Simulation summary

At the ωB97M-V//r²SCAN+rVV10 level, the reaction Ni* + 2 Cl* + 2 H2(g) → Ni vacancy + NiH2(g) + 2 HCl(g) at a top Ni atom (originally bonded to 5 Cl) on NiCl2 (10-14) (1.44 nm² cell) (remark: r2SCAN+rVV10 missed its lab check on which materials etch; another spin state is close in energy) shows a ΔE_rxn per atom removed (overall reaction) of 6.29 eV. At the DD-r²SCAN + one-dimensional multiphonon theory with HSE06 coupling level, a Ca-for-Al substitution (CaAl) in corundum (Al2O3) (net spin 1 μB at charge 0 and 0 μB at charge -1) (remark: from an extrapolated curve; near or past the s-wave limit, so it only shows fast capture; such values missed their lab check badly, and real capture can be far faster) shows a hole capture cross section by direct multiphonon emission at 300 K for the defect in charge state -1 of 3.8e-14 cm². According to HSE06 + transition-state theory with a kT/h prefactor, a regular Si-Si bond near the SiO2/Si(001) interface (model 2) (1.9 Å into the Si from interface 1, total charge 0, reaction: Si-Si + H2 → Si-H + H-Si) (remark: one path at one site in one model; not checked against measurements) has a base-10 logarithm of the zero-point-corrected forward rate in s⁻¹ at 125 °C of -10.5, a base-10 logarithm of the zero-point-corrected forward rate in s⁻¹ at 400 °C of -0.7, a log10(k_reverse [s⁻¹]) at 125 °C, incl. ZPE of -11.1 and a log10(k_reverse [s⁻¹]) at 400 °C, incl. ZPE of -1.0. At the ωB97X-D3(BJ) level, gaseous OCH2CF3⁻ (singlet, anion of: 2,2,2-trifluoroethoxyl radical) shows a net atomic charge of oxygen in the Hirshfeld scheme of -0.58 e, a Hirshfeld fragment charge q(CH2) of -0.17 e, a Hirshfeld charge q of the C atom without C–H bonds of 0.15 e, a lowest F Hirshfeld atomic charge of -0.14 e and a maximum Hirshfeld partial charge among the F atoms of -0.12 e.